## AlO(OH)·H<sub>2</sub>O (space group P1, #1)
r2SCAN+rVV10 results
formation energy: -1.86 eV atom⁻¹
experimental value: Al(OH)3 (phase not stated): formation enthalpy -304.9 kcal/mol (291 K, precipitated)

## R-Nb2O5 (space group C2/m)
r2SCAN+rVV10 results
formation energy: -2.90 eV atom⁻¹
experimental value: Nb2O5 (high-temperature form, P2/m): formation enthalpy -454 kcal/mol (298 K)

## K2NiF4-type cesium tetrachlorocadmate (space group I4/mmm, #139)
r²SCAN results
D<sub>calc</sub>: 3.63 g/cm3
formation energy ΔE<sub>cp</sub> relative to the most competing phases: -11 meV atom⁻¹
atomisation energy per atom: 3.04 eV atom⁻¹

## Ga<sub>2</sub>GeSe (space group P-4m2, #115)
r²SCAN results
average volume per atom: 23.8 Å^3/atom